DFT results

| formula | space group | case | theory | remark | binding energy of interstitial Cl to the vacancy (positive if they attract, without zero-point energy) [eV] | binding energy of interstitial Cl to the vacancy (positive if they attract, with zero-point energy from r2SCAN) [eV] |
|---|---|---|---|---|---|---|
| Nb4N3 | I4/mmm | Cl trapped at a vacancy of N, the lowest of the inequivalent N sites, Cl next to 6 Nb and 8 N | r2SCAN+rVV10 on rescaled r2SCAN geometries | not checked against measurements; includes the vacancy's move to another kind of site | 0.85 | 0.84 |
| TaN (tantalum mononitride) | #187 | Cl bound to the N vacancy, Cl adjacent to 6 Ta and 8 N | r2SCAN+rVV10 on rescaled r2SCAN geometries | not checked against measurements; the small cell strains the interstitial, raising its energy | 8.71 | 8.71 |